First-principles data

r²SCAN + spin-orbit coupling gives triclinic C8H3Cl3N2O2 (#2) a valence spin splitting of 0.00 meV, a valence spin splitting coefficient α of 0.00 eV Å, a conduction spin splitting of 0.00 meV and a conduction spin splitting coefficient α of 0.00 eV Å. r²SCAN + spin-orbit coupling gives Cu2MgBr4 (I-42m) a valence spin splitting of 8 meV, a valence spin splitting coefficient α of 0.16 eV Å and a conduction spin splitting of 0.00 meV. r²SCAN + spin-orbit coupling predicts that monoclinic C21H17NO (#4) has a valence spin splitting of 0.00 meV and a conduction spin splitting of 0.00 meV. r²SCAN + spin-orbit coupling gives La2GaN3 (C2/c) a valence spin splitting of 0.00 meV, a valence spin splitting coefficient α of 0.00 eV Å, a conduction spin splitting of 0.00 meV and a conduction spin splitting coefficient α of 0.00 eV Å. r²SCAN + spin-orbit coupling predicts that monoclinic K2Ti2O3Se2 (#12) has a valence spin splitting of 0.00 meV, a valence spin splitting coefficient α of 0.00 eV Å, a conduction spin splitting of 0.00 meV and a conduction spin splitting coefficient α of 0.00 eV Å. r²SCAN + spin-orbit coupling gives tetragonal Cs2PbICl3 (#107) a valence spin splitting of 5 meV, a valence spin splitting coefficient α of 0.28 eV Å, a conduction spin splitting of 4 meV and a conduction spin splitting coefficient α of 0.22 eV Å. r²SCAN + spin-orbit coupling predicts that C11H10N4O (Aea2) has a valence spin splitting of 0.00 meV and a conduction spin splitting of 0.00 meV. r²SCAN + spin-orbit coupling gives monoclinic C14H16BrNO4 (#4) a valence spin splitting of 0.00 meV and a conduction spin splitting of 0.00 meV. r²SCAN + spin-orbit coupling predicts that SrBr2 (P4/n) has a valence spin splitting of 0.00 meV, a valence spin splitting coefficient α of 0.00 eV Å, a conduction spin splitting of 0.00 meV and a conduction spin splitting coefficient α of 0.00 eV Å. r²SCAN + spin-orbit coupling gives orthorhombic C8H8Cl2N4Zn (#68) a valence spin splitting of 0.00 meV, a valence spin splitting coefficient α of 0.00 eV Å, a conduction spin splitting of 0.00 meV and a conduction spin splitting coefficient α of 0.00 eV Å. r²SCAN + spin-orbit coupling predicts that BaAlSi5O2N7 (P1) has a valence spin splitting of 0.00 meV, a conduction spin splitting of 0.00 meV and a conduction spin splitting coefficient α of 0.06 eV Å. r²SCAN + spin-orbit coupling predicts that tetragonal CsTlSnCl4 (#107) has a valence spin splitting of 4 meV, a conduction spin splitting of 26 meV and a conduction spin splitting coefficient α of 0.79 eV Å. r²SCAN + spin-orbit coupling gives trigonal CaTaAsO6 (#163) a valence spin splitting of 0.00 meV, a valence spin splitting coefficient α of 0.00 eV Å, a conduction spin splitting of 0.00 meV and a conduction spin splitting coefficient α of 0.00 eV Å. r²SCAN + spin-orbit coupling gives monoclinic Au2SiTe3 (#9) a valence spin splitting of 110 meV and a conduction spin splitting of 120 meV. r²SCAN + spin-orbit coupling predicts that hexagonal LiMg4Ru2H13 (#194) has a valence spin splitting of 0.00 meV, a valence spin splitting coefficient α of 0.00 eV Å, a conduction spin splitting of 0.00 meV and a conduction spin splitting coefficient α of 0.00 eV Å. r²SCAN + spin-orbit coupling gives hexagonal BaAgAs (#194) a valence spin splitting of 0.00 meV, a valence spin splitting coefficient α of 0.00 eV Å, a conduction spin splitting of 0.00 meV and a conduction spin splitting coefficient α of 0.00 eV Å. r²SCAN + spin-orbit coupling predicts that monoclinic KSb5S8 (#7) has a valence spin splitting of 4 meV and a conduction spin splitting of 66 meV. r²SCAN + spin-orbit coupling gives rhombohedral La11Mn3C18 (#148) a valence spin splitting of 0.00 meV, a valence spin splitting coefficient α of 0.00 eV Å, a conduction spin splitting of 0.00 meV and a conduction spin splitting coefficient α of 0.00 eV Å. r²SCAN + spin-orbit coupling gives KAu3Te2 (P-3m1) a valence spin splitting of 0.00 meV, a valence spin splitting coefficient α of 0.00 eV Å, a conduction spin splitting of 0.00 meV and a conduction spin splitting coefficient α of 0.00 eV Å. r²SCAN + spin-orbit coupling gives Y2Mo3O12 (Pba2) a valence spin splitting of 4 meV and a conduction spin splitting of 0.00 meV. r²SCAN + spin-orbit coupling gives orthorhombic SrLuCuTe3 (#63) a valence spin splitting of 0.00 meV, a valence spin splitting coefficient α of 0.00 eV Å, a conduction spin splitting of 0.00 meV and a conduction spin splitting coefficient α of 0.00 eV Å. r²SCAN + spin-orbit coupling gives triclinic C4H10N4Na2O7 (#2) a valence spin splitting of 0.00 meV, a valence spin splitting coefficient α of 0.00 eV Å, a conduction spin splitting of 0.00 meV and a conduction spin splitting coefficient α of 0.00 eV Å. r²SCAN + spin-orbit coupling predicts that triclinic C7H6ClNO4S (#2) has a valence spin splitting of 0.00 meV, a valence spin splitting coefficient α of 0.00 eV Å, a conduction spin splitting of 0.00 meV and a conduction spin splitting coefficient α of 0.00 eV Å. r²SCAN + spin-orbit coupling predicts that triclinic (C6H10N2)Br2 (#2) has a valence spin splitting of 0.00 meV, a valence spin splitting coefficient α of 0.00 eV Å, a conduction spin splitting of 0.00 meV and a conduction spin splitting coefficient α of 0.00 eV Å.